First-principles data

## MgGa2Sn (space group P4/mmm)
r²SCAN results
ε2^inter(0.5 eV): 160
ε2^inter(0.75 eV): 64
ε2^inter(1 eV): 68
ε2^inter(1.25 eV): 48
ε2^inter(1.5 eV): 33
ε2^inter(2 eV): 18

## Rb₂NaFeOF₅ (space group I4mm, no. 107)
r2SCAN+U results
Na quadrupolar coupling magnitude: 1.07 MHz
highest zero-field quadrupole resonance frequency of the Na nuclei: 0.537 MHz
Fe-site Vzz: -1.70 ×10²¹ V/m²
EFG asymmetry parameter η at the Fe site: 0.01
O-site Vzz: 14.1 ×10²¹ V/m²
EFG asymmetry parameter η at the O site: 0.00